Compound & Space group & Theory & Remark & Result \\
\hline
C6H12O4S & P21 & r²SCAN+rVV10 shifted to the HSE06 gap & - & long-wavelength refractive index 1.68; high-frequency dielectric constant 2.82; index of refraction at 589 nm 1.70; optical anisotropy Δn in the long-wavelength limit 0.027; Δn at 589 nm 0.029; νd 59 \\
Ta2NiIr intermetallic & P4/mmm & DFT-r2SCAN & - & DOS at the Fermi level 0.71 per eV per atom \\
Ni8Si2As & Immm & DFT-r2SCAN & - & spectral width of the hyperbolic regime 0.00 eV; average interband contribution to Im(ε) in the 800–2500 nm range 50 \\
Na3Pr2SmSe6 (sodium praseodymium samarium selenide) & C2/m & r²SCAN+rVV10 & 4f levels left out & energy above the hull (EAH) 1 meV/atom; crystallographic density Dx 5.01 g/cm^3 \\
Ti3Rh4Zn intermetallic & R-3m & DFT-r2SCAN & - & first-neighbor distance r(Ti–Rh) 2.59 Å; first-neighbor distance r(Rh–Zn) 2.68 Å \\
Zr7In3 intermetallic & C2/m & DFT-r2SCAN & - & bare intraband plasma frequency ħω_p 2.61 eV; minimum unscreened plasma energy over polarizations 2.24 eV; lowest-energy plasmon 15.46 eV; plasmonic FOM (−Re ε/Im ε) at 633 nm 0.07; solar absorptance αs (opaque) 40 %; visible light transmittance of a 10 nm film 23 % \\
IrS2 (iridium sulfide) & Pnma & DFT-r2SCAN & - & stiffness matrix element C44 62.6 GPa; stiffness matrix element C55 92.4 GPa; stiffness matrix element C66 84.2 GPa \\
Cs2BaNpO5 (cesium barium neptunium oxide) & Immm & DFT-r2SCAN & - & first-neighbor distance r(Np–O) 2.02 Å; first-neighbor distance r(Ba–O) 3.02 Å; first-neighbor distance r(Cs–O) 3.04 Å \\